First-principles data

## Mo-substituted NiSi$_{2}$(111) (Si-terminated, one Si → Mo, site depth 3.0 Å), off-site relaxation of Mo
rev-vdW-DF2 results
remark: this method missed its lab check on pure metals
substitution energy (Mo taken from solid Mo, Si returned to solid Si): 0.97 eV
segregation energy (from the like site 4.6 Å deep, negative if this site is favored): 0.14 eV

## gas-phase dissociative ionization e⁻ + Sn(tBu)(NMe2)2 → Sn(NMe2)2⁺ + tBu + 2 e⁻
B2GP-PLYP-D3(BJ)//ωB97X-D3(BJ) results
remark: not checked against measurements
thermochemical threshold energy at 0 K: 7.60 eV

## bare, unpassivated NiSi(010) (space group No. 62, Pnma setting, b shortest), Al atom (in CH3Al; bonded to C, and to Ni and 2 Si of the surface) of reacted AlHMe2 (split into CH4Al (on Ni and Si) and CH3 (on Si)), areal coverage of 0.89 per square nanometer
PBEsol ΔSCF on r²SCAN+rVV10 geometries results
remark: not checked against measurements; the thin slab distorts; the surface is metastable, as it has a lower form; other products may be lower
core-level Al 2p3/2 binding-energy shift (relative to Al bonded to H and 2 C in gaseous AlHMe2, after adding the adsorbate-free surface's work function): -2.52 eV

## amorphous In-Ga oxide (In:Ga = 2:1), In atom (with a share of the trapped electrons; neighbours O at 2.19, 2.25, 2.27, 2.31 and 2.34 Å; nearest metal In at 2.97 Å; 4.12 Å from the defect) at interstitial H (charge -1; as a hydroxyl; nearest metals In at 2.4 Å, In at 2.6 Å, In at 2.7 Å, In at 2.8 Å and Ga at 3.1 Å)
LAK on r²SCAN geometries results
remark: such values missed their lab check, which had only other elements; a learned potential made the glass; metals trap two of the electrons, and in HSE06 such forms are almost never as stable as charge +1; the sign means little, as η is near 1
quadrupole coupling C_Q of ¹¹⁵In: 163 MHz
field-gradient asymmetry η: 0.93

## gas-phase dissociative electron attachment e⁻ + EtCOMe → CH3CH2C(O)CH2⁻ + H, parent molecule: 2-butanone
CCSD(T)//ωB97X-D3(BJ) results
remark: not checked against measurements
thermochemical threshold energy at 0 K: 2.35 eV

## an antiparallel bilayer of PtSe2 sliding from AbC AcB to AbC BaC stacking, at +4% biaxial strain, sites lettered from the bottom, anions in capitals
rev-vdW-DF2 results
remark: not checked against measurements
lattice constant (fixed at the lone layer's with this strain): 3.861 Å
change in the electrostatic potential step (vacuum above minus below): -157.9 mV
switchable 2D polarization (half the magnitude of the change in the vertical dipole per area): 0.699 pC/m
2D elastic constant C11 of one layer: 63.4 N/m
2D elastic constant C12 of one layer: 10.7 N/m

## amorphous TiO2 with 4.1 OH per nm², reaction O-H* + Hf(NMe2)4 → O-Hf(NMe2)3* + HNMe2 (Hf(NMe2)4 = tetrakis(dimethylamido)hafnium) at a full inhibitor layer of butanethiol (bound by BuSH + OH* → C4H9S* + H2O; 2.7 per nm²), less one molecule per cell,, 1.46 nm² cell, gas at 10 Pa
transition-state theory on rev-vdW-DF2//r²SCAN+rVV10 results
remark: not checked against measurements; from a constrained structure, not a true saddle; one patch of a glass that a learned potential made; the true top may be higher; with estimated vibrations
Arrhenius activation energy of the reaction from the adsorbed state (250 °C): 0.36 eV
log10 of the rate constant of the reaction from the adsorbed state in s⁻¹ (250 °C): 9.6
log10 of the reverse rate constant in s⁻¹ (250 °C): 4.5
log10 of the reaction probability per collision (250 °C): 0.0

## amorphous InGaZnO$_{4}$ with a low mass density of 5.24 g cm⁻³, O atom (bonded to 1 In, 1 Ga and 1 Zn; 3.90 Å from the defect) at interstitial H (charge +1; as a hydroxyl; nearest metals In at 2.8 Å, Zn at 2.9 Å, In at 3.0 Å, Zn at 3.0 Å and In at 3.1 Å)
LAK on r²SCAN geometries results
remark: such values missed their lab check; a learned potential made the glass; includes a lasting rearrangement of the glass
quadrupole coupling C_Q of ¹⁷O: 5.40 MHz